DFT results

With HSE06 on r2SCAN geometries, we obtain for an In atom (bonded to 6 O; 2.82 Å from the defect) at interstitial H (charge +1; as a hydroxyl; nearest metals Zn at 2.2 Å, In at 2.5 Å, Zn at 2.5 Å, In at 2.5 Å and In at 2.6 Å) in amorphous indium gallium zinc oxide with an atomic ratio of In:Ga:Zn = 5:1:6 (remark: such values missed their lab check, which had only other elements; a learned potential made the glass) a quadrupole coupling constant C_Q of ¹¹⁵In of -128 MHz.
Calculations on an In atom (bonded to 6 O at 2.10 to 2.30 Å) in amorphous In-Ga oxide (In:Ga = 2:1) (defect-free, quenched sample 5) with DFT-r2SCAN (remark: such values missed their lab check, which had only other elements; a learned potential made the glass) yield a quadrupole coupling constant C_Q of ¹¹⁵In of -148 MHz and an EFG asymmetry parameter η of 0.63.